compound  symmetry  theory  result
Zr2AgC  Cmcm  r2SCAN  elastic tensor component C11 268 GPa; elastic tensor component C12 73.0 GPa; elastic tensor component C13 84.2 GPa; elastic tensor component C22 189 GPa; elastic tensor component C23 99.3 GPa; elastic tensor component C33 273 GPa
tetragonal Rh2PdZn4  #139  r2SCAN  elastic tensor component C11 218 GPa; elastic tensor component C12 122 GPa; elastic tensor component C13 121 GPa; elastic tensor component C33 225 GPa; elastic tensor component C44 90.6 GPa; elastic tensor component C66 90.8 GPa
monoclinic Tl2BiP2S7  #15  r2SCAN+rVV10  elastic tensor component C44 6.0 GPa; elastic tensor component C55 4.7 GPa; elastic tensor component C66 9.8 GPa; elastic tensor component C15 -4.2 GPa; elastic tensor component C25 -1.6 GPa; elastic tensor component C35 2.8 GPa
triclinic Ta8Nb2Al  #2  r2SCAN  elastic tensor component C45 11.4 GPa; elastic tensor component C46 -9.2 GPa; elastic tensor component C56 -1.1 GPa